Calculated properties

BaCuO2(O2) [P-1], (001) surface by r2SCAN+U -> ionization energy 4.7 eV
Sc3MoN4 [I-43m], (100) surface by r²SCAN -> ionization energy 2.9 eV
Al1 In3 N4 (010) [No. 8] by r²SCAN -> ionization energy 5.5 eV
Ba1 In2 Sb4 (001) [No. 62] by r²SCAN -> ionization energy 3.4 eV